| Formula | Symmetry | Functional | Shortest Ag nearest-neighbour distance [angstrom] | Longest Ag–neighbour distance in the first coordination sphere [angstrom] |
|---|---|---|---|---|
| AgFeGa4Se8 | C2, no. 5 | GGA-PBE | 2.633 | 2.642 |
| RhAg2Cu2Al5 | Cm, no. 8 | GGA-PBE | 2.611 | 2.928 |
| Ni3Ag3Sn2 | Pm | GGA-PBEsol | 2.568 | 3.230 |
| TaW3Ag | Cm, no. 8 | r2SCAN meta-GGA | 2.717 | 3.238 |
| Au5Ag | P2/m, no. 10 | GGA-PBE | 2.905 | 2.959 |
| AgIn4AuSn4 | C2, no. 5 | GGA-PBEsol | 2.838 | 2.874 |
| Ag2Ni3Sn2 | Cm, no. 8 | GGA-PBEsol | 2.582 | 3.147 |
| Co5AgCu2 | Pm, no. 6 | GGA-PBE | 2.561 | 2.625 |
| Ag2Cu3Al5 | C2/m | GGA-PBEsol | 2.686 | 2.783 |